Calculated properties

| compound | symmetry | case | functional | result | measured |
|---|---|---|---|---|---|
| Lu6Mn2Fe | P-62m | - | r2SCAN meta-GGA | density 9.46 g/cm³; energy above competing phases 89 meV/atom; cohesive energy 4.08 eV/atom; states at Fermi level 0.93 per eV per atom | - |
| ordered RbI1.5Br1.5 | No. 31 | - | r2SCAN+rVV10 | density 4.35 g/cm³; energy above competing phases 3 meV/atom; cohesive energy 2.35 eV/atom | - |
| Y2PtI2 | P-3m1 | - | r2SCAN+rVV10 | density 6.62 g/cm³; energy above competing phases 37 meV/atom; cohesive energy 4.96 eV/atom; states at Fermi level 0.29 per eV per atom | - |
| CrGaSe3 | No. 164 | - | r2SCAN+rVV10 | density 5.26 g/cm³; energy above competing phases 40 meV/atom; cohesive energy 3.72 eV/atom | - |
| PaBa2N2 | No. 164 | - | vdW-DF-cx | density 7.45 g/cm³; energy above competing phases 47 meV/atom; states at Fermi level 0.70 per eV per atom | - |
| MoLu6Sb2 | No. 189 | - | r2SCAN meta-GGA | density 9.91 g/cm³; energy above competing phases -44 meV/atom; cohesive energy 4.67 eV/atom; states at Fermi level 0.25 per eV per atom | - |
| LaLi6Ge2 | No. 166 | spin polarisation off | r2SCAN+rVV10 | density 2.84 g/cm³; cohesive energy 2.83 eV/atom; states at Fermi level 0.422 per eV per atom | - |
| W2Mn3Co3O12 | No. 1 | - | r2SCAN+U | density 6.72 g/cm³; energy above competing phases 34 meV/atom | - |
| LiSbB2O6 | No. 148 | - | DFT (PBEsol) | density 4.25 g/cm³ | - |
| Co3Mn2Sc | No. 160 | - | r2SCAN meta-GGA | density 6.77 g/cm³; cohesive energy 4.32 eV/atom; states at Fermi level 0.29 per eV per atom | - |
| ReLi5O6 | No. 12 | - | DFT (PBE) | density 4.95 g/cm³; energy above competing phases -95 meV/atom; cohesive energy 4.87 eV/atom | - |
| CsTiCl3 | Cmcm | - | r2SCAN+rVV10 | density 3.52 g/cm³; energy above competing phases -49 meV/atom; cohesive energy 4.07 eV/atom | - |
| C2F | No. 164 | - | r2SCAN+rVV10 | density 3.33 g/cm³; cohesive energy 6.06 eV/atom | - |
| OsTl3O5 | No. 51 | - | r2SCAN meta-GGA | density 8.44 g/cm³; energy above competing phases -32 meV/atom; cohesive energy 4.15 eV/atom | - |
| AlZr2 | No. 140 | - | r2SCAN meta-GGA | density 5.51 g/cm³; energy above competing phases 47 meV/atom; cohesive energy 5.35 eV/atom; states at Fermi level 0.94 per eV per atom | AlZr2 (phase not stated): density 5.654 g/cm³ (X-ray density) |
| rock salt BaSe | No. 225 | - | r2SCAN+rVV10 | density 4.98 g/cm³; cohesive energy 4.86 eV/atom | density 5.02 g/cm³ (cubic, 298 K), cohesive energy 800 kJ/mol (heats of formation) |
| CoMgSe2 | No. 160 | - | r2SCAN+rVV10 | density 4.24 g/cm³; energy above competing phases 80 meV/atom; cohesive energy 3.86 eV/atom | - |
| Fe3Br5F2 | No. 10 | - | r2SCAN+U+rVV10 | density 4.21 g/cm³; energy above competing phases 36 meV/atom | - |
| GaZr | No. 141 | - | r2SCAN meta-GGA | density 6.96 g/cm³; energy above competing phases -53 meV/atom; cohesive energy 4.99 eV/atom; states at Fermi level 0.47 per eV per atom | - |
| Ru6CaB4 | No. 187 | - | DFT (PBE) | density 8.84 g/cm³; energy above competing phases 203 meV/atom; cohesive energy 6.22 eV/atom; states at Fermi level 0.73 per eV per atom | - |
| TaW2Co3P3 | Amm2 | - | DFT (PBE) | density 12.11 g/cm³; energy above competing phases 26 meV/atom; cohesive energy 6.15 eV/atom; states at Fermi level 0.77 per eV per atom | - |
| VMn2Te3 | No. 160 | - | DFT (PBE) | density 6.43 g/cm³; energy above competing phases 114 meV/atom; cohesive energy 3.53 eV/atom; states at Fermi level 0.06 per eV per atom | - |
| GaAuCs | No. 64 | - | r2SCAN meta-GGA | density 5.65 g/cm³; energy above competing phases 220 meV/atom; cohesive energy 2.44 eV/atom; states at Fermi level 0.35 per eV per atom | - |
| HfRuP | P-62m | - | DFT (PBE) | density 11.38 g/cm³; energy above competing phases 14 meV/atom; cohesive energy 6.61 eV/atom; states at Fermi level 0.71 per eV per atom | - |
| Na2W3O10 | I4/mmm | - | r2SCAN meta-GGA | density 6.90 g/cm³; energy above competing phases 70 meV/atom; cohesive energy 5.90 eV/atom | - |
| AgK3O2 | No. 167 | - | r2SCAN+rVV10 | density 3.36 g/cm³; cohesive energy 3.00 eV/atom | AgK3O2 (P212121): density 3.45 g/cm³ (single crystal) |
| Fe3Br5F | No. 157 | - | r2SCAN+U+rVV10 | density 4.43 g/cm³; energy above competing phases 48 meV/atom | - |
| WTa | No. 227 | - | r2SCAN meta-GGA | density 18.07 g/cm³; cohesive energy 8.03 eV/atom; states at Fermi level 0.73 per eV per atom | - |
| Ir4Th3Si4 | No. 71 | - | r2SCAN meta-GGA | density 12.47 g/cm³; cohesive energy 7.06 eV/atom; states at Fermi level 0.631 per eV per atom | - |
| alpha-Sm2S3 | - | - | DFT (PBE) | density 5.73 g/cm³; energy above competing phases -37 meV/atom | density 5.87 g/cm³ (type A) |
| VS | Pmmn | - | r2SCAN+rVV10 | density 4.39 g/cm³; energy above competing phases 112 meV/atom; cohesive energy 5.23 eV/atom | VS (phase not stated): density 4.89 g/cm³ |
| Sc2(CN2)3 | C2/m | - | r2SCAN+D4 | density 2.38 g/cm³; energy above competing phases 8 meV/atom | - |